| Crystal | Case | Theory | Remark | Fraction of reflected electrons with conserved in-plane wavevector | R_inter (fraction of electrons reflected into another band) |
|---|---|---|---|---|---|
| fcc Al(111) with a single Si adatom per supercell | 111 Å² surface cell | r2SCAN meta-GGA | not checked against measurements | 0.72 | 0.05 |
| hcp Ru(0001) with an O coverage of 14.8 atoms/nm², randomly deposited and annealed | mean of 2 samples, 101 Å² surface cell | r2SCAN meta-GGA | not checked against measurements | 0.46 | 0.41 |
| fcc Rh(100) with a single H adatom per supercell | 116 Å² surface cell | r2SCAN meta-GGA | not checked against measurements | 0.93 | 0.24 |
| fcc Cu(100) with 7.8 F atoms per nm², deposited at random and annealed | mean of 2 samples, 102 Å² surface cell | r2SCAN meta-GGA | not checked against measurements | 0.54 | 0.00 |